First-principles data

compound	system	theory	remark	effective coordination number of Sc	mean bond length of Sc [Å]	effective coordination number of Hf	mean bond length of Hf [Å]	effective coordination number of O	mean bond length of O [Å]
t-phase HfO₂ (P42/nmc) with 12.5% Sc (cation-site basis) and 3.12% compensating O vacancies (O-site basis)	in-plane cell vectors of the polar phase's (001) plane scaled by 0% biaxial strain, own orientation of lowest energy, one special quasi-random Hf₂₈Sc₄O₆₂ cell	r²SCAN+rVV10	the tetragonal cell is distorted, and is tetragonal only on average	5.6	2.111	6.6	2.131	3.4	2.131